First-principles data

## La2Ni2S (R-3m, #166), (10-17) slab, no spin
PBEsol results
E_surf: 1.1 J m⁻²

## ZrTa2C (Cmmm, #65), (041) slab
r2SCAN results
E_surf: 2.7 J m⁻²

## Ti5Ta3Al2B4C4 (P63/mmc, #194), (0001) slab
r2SCAN results
E_surf: 2.5 J m⁻²

## Ta6MoN7 (P-6, #174), (12-30) slab
r2SCAN results
E_surf: 2.6 J m⁻²